Simulation summary

At the transition-state theory on optB88-vdW//r2SCAN+rVV10 (no better than guessing on published processes) level, the initial uptake of RuO4 after the inhibitor trimethylamine (100 Pa; a layer with a one-molecule gap in each cell wherever it stays) on bare Ru(0001) against SiOCH (modelled by methylated amorphous SiO2 with 2.8 Si-CH3 and 1.4 OH per nm²) (precursor at 10 Pa) (remark: r2SCAN+rVV10 missed its lab check on sticking probabilities; first steps on ideal surfaces, not a film's selectivity; one patch of a glass that a learned potential made; the slab may have a lower form; this approach missed its lab check on selectivity; uptake on Ru(0001) may be too high; uptake on SiOCH may be too low) shows an orders of magnitude by which uptake on Ru(0001) is faster than on SiOCH at 150 °C of 12.0, an orders of magnitude by which uptake on Ru(0001) is faster than on SiOCH at 250 °C of 10.5 and an orders of magnitude by which uptake on Ru(0001) is faster than on SiOCH at 350 °C of 9.5.